Calculated properties

ScBiO<sub>3</sub> (space group Pnma), (100)-oriented surface, 11.7 Å thick film | LDA | conduction band minimum below the vacuum level: 3.67 eV
AgZnInTe<sub>3</sub> (space group Cm), (010)-oriented surface, 8.9 Å thick film | HSE | conduction band minimum below the vacuum level: 3.59 eV
CuGa<sub>2</sub>AsSe<sub>2</sub> (space group Cmc2<sub>1</sub>), (110)-oriented surface, 11.9 Å thick film | r²SCAN+D3(BJ)-ATM | conduction band minimum below the vacuum level: 3.88 eV
CuNbO<sub>3</sub> (space group P-1), (010)-oriented surface, 4.5 Å thick film | GGA-PBEsol | conduction band minimum below the vacuum level: 4.56 eV
SbAsO<sub>3</sub>, sheet | HSE | conduction band minimum below the vacuum level: 1.39 eV
MgCd3Te4 (space group Cm), (010) surface, 11.5 Å film | SOGGA | conduction band minimum below the vacuum level: 3.75 eV
AgMnO<sub>2</sub> (space group C2/m), (010)-oriented surface, 8.6 Å thick film | r²SCAN (remark: not the ground state) | conduction band minimum below the vacuum level: 3.83 eV
InGa<sub>2</sub>Al<sub>3</sub>P<sub>6</sub> (space group C2), (100)-oriented surface, 5.9 Å thick film | r²SCAN | conduction band minimum below the vacuum level: 4.98 eV
vanadium(IV) oxide (VO<sub>2</sub>) (space group P-1), (100)-oriented surface, 9.2 Å thick film | HSE | conduction band minimum below the vacuum level: 6.15 eV
La<sub>2</sub>WN<sub>4</sub> (space group Fddd), (010)-oriented surface, 13.3 Å thick film | r²SCAN | conduction band minimum below the vacuum level: 2.80 eV
Pb4SnSe2Te3 (space group Imm2), (010) surface, 12.6 Å film | r²SCAN (remark: doubtful: the k-points may have missed a band edge, or a crossing of bands) | conduction band minimum below the vacuum level: 3.31 eV
SrBiSe<sub>2</sub>F, sheet | GGA-PBEsol | conduction band minimum below the vacuum level: 4.45 eV
Cd<sub>3</sub>ZnSTe<sub>3</sub> (space group R3m), (11-20)-oriented surface, 11.0 Å thick film | HSE12 | conduction band minimum below the vacuum level: 3.65 eV
H<sub>2</sub>Cd<sub>2</sub>O<sub>3</sub>, sheet | HISS | conduction band minimum below the vacuum level: 1.79 eV
ordered In<sub>0.2</sub>Ga<sub>0.8</sub>P (space group R3m), (11-20)-oriented surface, 7.8 Å thick film | LDA | conduction band minimum below the vacuum level: 4.38 eV
Mo2SSeTe2 (space group Cm), sheet, 2 layers | SCAN+rVV10 (remark: doubtful) | conduction band minimum below the vacuum level: 4.11 eV
Tl<sub>3</sub>SeF (space group P2<sub>1</sub>/m), (010)-oriented surface, 6.3 Å thick film | GGA-PBEsol | conduction band minimum below the vacuum level: 3.45 eV
tetragonal bismuth(III) oxybromide (space group P4/nmm), sheet, 1 monolayer | LDA | conduction band minimum below the vacuum level: 5.04 eV
CaBi<sub>2</sub>O<sub>4</sub> (space group C2/m), (001)-oriented surface, 6.1 Å thick film | HSE03 | conduction band minimum below the vacuum level: 2.88 eV
strontium nitride fluoride (Sr<sub>2</sub>NF) (space group Fd-3m), (001)-oriented surface, 10.6 Å thick film | r²SCAN | conduction band minimum below the vacuum level: 1.35 eV
MgPb<sub>3</sub>SnS<sub>5</sub> (space group R3m), (11-20)-oriented surface, 8.1 Å thick film | SCAN (remark: doubtful: the cells may differ in a second way, such as a distortion that only some of them made, so their differences needn't come from the stated change) | conduction band minimum below the vacuum level: 3.13 eV
SrSnS2 (space group Cm), (010) surface, 11.7 Å film | optB86b-vdW | conduction band minimum below the vacuum level: 2.52 eV
ordered Ga<sub>0.75</sub>Al<sub>0.25</sub>N (space group R3m), (11-20)-oriented surface, 7.9 Å thick film | r²SCAN | conduction band minimum below the vacuum level: 3.73 eV
RbK2Cl3 (space group Immm), (010) surface, 12.7 Å film | LDA | conduction band minimum below the vacuum level: 1.67 eV
CaMgGe (space group Pnma), (001) surface, 12.4 Å film | HSE | conduction band minimum below the vacuum level: 2.35 eV
InSbSnS (space group R3m), (11-20)-oriented surface, 7.1 Å thick film | r²SCAN | conduction band minimum below the vacuum level: 3.97 eV
Mo<sub>3</sub>Re<sub>2</sub>S<sub>7</sub>Te<sub>3</sub> (space group Cm), sheet, 1 monolayer | rVV10 (remark: doubtful) | conduction band minimum below the vacuum level: 5.01 eV
KAuBr<sub>3</sub>, (100) film, thickness t ≈ 11 Å (ordered-cell indices), Cl substitution at the outermost Br sites | GGA-PBEsol | conduction band minimum below the vacuum level: 4.99 eV
CsInBr<sub>3</sub> (space group P-1), (010)-oriented surface, 22.5 Å thick film | HSE | conduction band minimum below the vacuum level: 2.72 eV
AgCu<sub>2</sub>PSe<sub>4</sub> (space group I-42m), (100)-oriented surface, 8.6 Å thick film | HSE | conduction band minimum below the vacuum level: 4.27 eV
MgAgCl3 (space group P21/m), (010) surface, 13.0 Å film | BEEF-vdW | conduction band minimum below the vacuum level: 3.74 eV
Cd<sub>2</sub>OTe (space group I-42d), (110)-oriented surface, 4.1 Å thick film | TM | conduction band minimum below the vacuum level: 3.75 eV